Calculated properties

trigonal ScAgTe₂ [P3m1, No. 156] / DD-RSH-CAM+SOC / theoretical lowest direct bandgap: 1.673 eV
trigonal BaRhSO₆ [P312, No. 149] / N12 / magnetic moment per atom: 0.11 μB/atom
Ag2Ge4O9 [Pca21] / DFT-HSE06 / E_form: -1.29 eV atom⁻¹
rhombohedral In₂ZrBr₆ [R3̄, No. 148] / DFT-HSE06 / theoretical band-gap energy: 2.88 eV
tetragonal HfCuIr₂Co₂Al₂ [P4̄m2, No. 115], +3% biaxial strain in the (001) plane / DFT-HSE06 / near-Fermi-level density of states (DOS, window half-width ≈ 0.2 eV): 0.157 states/eV per atom
YAlCO [R-3m], -2.4% uniaxial strain along [11-20] / SevenNet-l3i5 (machine-learned potential) / strain energy: 5.841 meV/atom / axial stress under uniaxial loading (tensile positive): -5.798 GPa
LuGeTeO6 [P312], on the lattice of LaGeTeO6 / DFT-PBEsol / theoretical band-gap energy: 0.00 eV
triclinic C₆H₂B₂Cl₂O₄ [P1̄, No. 2], at 4 GPa / DD-RSH-CAM / theoretical band-gap energy: 5.53 eV
tetragonal Ta₄Nb₃W [P4/mmm, No. 123], -0.8% uniaxial strain along [100] / PET-MAD-S 1.6 (machine-learned potential) / atomic volume: 17.8 Å3/atom
monoclinic Ba₄CrCuF₁₂ [C2/m, No. 12] / HSE12s / maximum local spin moment: 2.886 μ_B
WCr2PtC [P4/mmm], -0.5% biaxial strain in the (001) plane / HISS / atomic volume: 12.8 Å3/atom
trigonal HfMo₃Se₂Te₆ [P3m1, No. 156], +2.4% uniaxial strain along [0001] / v2-sregTM (remark: doubtful: the run may have ended in a false, metastable or unconverged electronic or spin state) / near-Fermi-level density of states (DOS, window half-width ≈ 0.4 eV): 0.282 states/eV per atom
tetragonal MgCuZn₂O₄ [I4̄2m, No. 121] / MACE-MPA-0 (machine-learned potential) / elastic tensor component C44: 51.12 GPa / ν (Hill average): 0.388
monoclinic ordered TiI₂.₅Br₀.₅ [Cm, No. 8] / PBEsol+SOC / magnetic moment per atom: 0.25 μB/atom
monoclinic C₄H₉NO₄Se [Pc, No. 7], at 4 GPa / HSE06+D3 / first-shell O bond distance (max.): 1.268 Å / dilatation ΔV/V: -15.07 %
tetragonal ordered Hf₀.₅Zr₀.₅O₂ [I4₁/a, No. 88], -0.5% biaxial strain in the (001) plane / MACE-MPA-0 (machine-learned potential) / strain energy: 0.979 meV/atom / average in-plane stress (tensile positive): -2.739 GPa